ZrVCu2Ga4 (No. 99) by HSE06 (remark: doubtful: the cells may be in different spin or electronic states, so their differences needn't come from the stated change) => volume per atom 15.3 Å³/atom
WSTe (No. 160), two-dimensional crystal, 1 layer by rVV10 (remark: doubtful) => ionization energy 5.80 eV
VMoRu (No. 129), (100) face, 6.0 Å film by HSEsol => vacuum work function 3.89 eV
Ge3Se4 (No. 12), (010) face, 7.4 Å film by r2SCAN+SOC => calculated direct band gap 0.699 eV
Ba2CaRuFe2O9 (No. 164) by HSEsol => magnetization M 0.80 μB/atom
Ca2BN2F (No. 62), (001) face, 9.9 Å film by HSE06 => calculated direct band gap 3.549 eV
LaIrGe2Si (No. 107), (100) face, 8.8 Å film by r2SCAN+SOC => DOS near E_F (about ±0.2 eV) 0.480 states/eV per atom
MoFePtNi (No. 119), (100) face, 5.4 Å film by GGA-PBEsol (remark: doubtful) => vacuum work function 4.83 eV